Calculated properties

When Nb3MoRu (No. 63) is calculated with r2SCAN, the real part of the dielectric function at 633 nm is 2.4 and the absorptive part ε_2 of the complex permittivity for 633 nm light is 40.